Task: estimate the r2SCAN result for HgMnTe [P4/nmm, tetragonal].
Answer: net magnetic moment μ 0.00 Bohr magnetons per atom

Q: What does r2SCAN give for Th2Sb [I4/mcm]?
A: The net magnetic moment μ is 0.00 Bohr magnetons per atom.

Q: What does r2SCAN linear response give for CaFe2S4 [I422, tetragonal]?
A: The energy width of the spin-wave dispersion from a linear-response (LR) calculation is 223 meV, the linear-response Curie–Weiss temperature ΘCW is -2027 K and the magnon velocity from linear response is 105.1 km/s.

Q: What does HSE06 give for W3AsTe5 [R-3m, rhombohedral]?
A: The theoretical Eg (direct) is 1.17 eV.

Q: What does PBE give for GdWB3 [P21/m, monoclinic]?
A: The maximum local magnetic moment is 6.91 Bohr magnetons, the μ0M is 0.00 T, the spin polarization ratio at the Fermi energy (absolute value) is 0.0 % and the ferromagnetic stabilization energy relative to the lowest competing magnetic order is -6 meV per magnetic atom.

Q: What does HSE06 give for LaAuO3 [C2/c]?
A: The net magnetic moment μ is 0.00 Bohr magnetons per atom.

Task: estimate the r2SCAN result for Li2CaTa2O7 [I4/mmm, tetragonal].
Answer: volume per atom 11.7 Å³ per atom

Task: estimate the HSE06 result for Li3BiO4 [I4/mmm, tetragonal].
Answer: theoretical Eg (direct) 2.82 eV

Q: What does r2SCAN+U give for Co2(AsO4)(OH) [Pnnm]?
A: The theoretical Eg (direct) is 2.55 eV.

Q: What does PBE give for Ho3Pt4Si4 [Immm, orthorhombic] (remark: 4f levels left out)?
A: The theoretical E_gap is 0.00 eV.

Task: estimate the r2SCAN+U result for MnReBr6 [Pnnm, orthorhombic].
Answer: ρ_calc 4.70 g/cm3 and energy relative to competing phases -3 meV atom⁻¹

Task: estimate the r2SCAN+U result for CuMnF4 [P1].
Answer: volume per atom 12.5 Å³ per atom

Task: estimate the r2SCAN+rVV10 result for BrCl [P1].
Answer: theoretical E_gap 1.28 eV

Task: estimate the PBEsol result for Sc3Pt4Si4 [Immm, orthorhombic].
Answer: heat of formation -1.15 eV/atom

Q: What does r2SCAN give for Zr2Pt [Fd-3m, cubic]?
A: The net magnetic moment μ is 0.00 Bohr magnetons per atom.

Task: estimate the r2SCAN result for CuRhS2 [P3m1, trigonal].
Answer: volume per atom 16.2 Å³ per atom